Calculated properties

We ran a mean-field microkinetic model on optB88-vdW//rev-vdW-DF2 (worse than guessing on published processes) on thermal ALD of Mo5Si3 on Si-terminated Mo5Si3(110) using MoF6 and then Si2H6 (doses: 10 Pa for 2 s then 100 Pa for 10 s, with 5 s purges) (remark: this model missed its lab check; some by-products' volatility is assumed; saturation is unsure, as dense layers rebuild the surface; no growth of Mo5Si3; that may be false, as this functional puts deposition too far uphill) and found that its net areal density of Mo atoms added per cycle at 100 °C is 0.00 atoms/nm² and its net areal density of Si atoms added per cycle at 100 °C is 0.00 atoms/nm².
We ran a mean-field microkinetic model on optB88-vdW//rev-vdW-DF2 (worse than guessing on published processes) on MoSi2 deposited by thermal ALD (MoO2Cl2 pulse, then SiH4 pulse) on Mo/Si-terminated tetragonal MoSi2(110) (doses: 10 Pa for 2 s then 100 Pa for 10 s, with 5 s purges) (remark: this model missed its lab check; some by-products' volatility is assumed; no growth of MoSi2, with solid SiO2 favoured; that may be false, as this functional puts deposition too far uphill; not yet steady) and found that its net areal density of Mo atoms added per cycle at 200 °C is 0.026 atoms/nm² and its net areal density of Si atoms added per cycle at 200 °C is 0.052 atoms/nm².